Computed values

Ni2SbZr [Fm-3m]; DFT (r2SCAN); compression modulus 161 GPa
Bi30GeIn32Te [P4mm]; r²SCAN+rVV10; compression modulus 36 GPa
RbHf2N3 [P-3m1]; DFT (r2SCAN); compression modulus 142 GPa
BaCd4Al12Se9S12 [Fmm2]; r²SCAN+rVV10; compression modulus 34 GPa
Al3GaH24Mg4Na4 [P-31c]; DFT (r2SCAN); compression modulus 32 GPa
chalcopyrite lithium gallium telluride; r²SCAN+rVV10; compression modulus 32 GPa
Ac2BaGeSe2 [P-3m1]; r²SCAN+rVV10; compression modulus 51 GPa
CuFeO(PO4) [Pnma]; r²SCAN+U; compression modulus 149 GPa
Al2Li2Rh2SiZn [P-4m2]; DFT (r2SCAN); compression modulus 135 GPa
C15Nb6Sc10 [Im-3m]; DFT (r2SCAN); compression modulus 203 GPa
CoFeGeSiTaW [Pmm2]; DFT (r2SCAN); compression modulus 226 GPa
MgO30Ti12Zn5 [Pm]; DFT (r2SCAN); compression modulus 187 GPa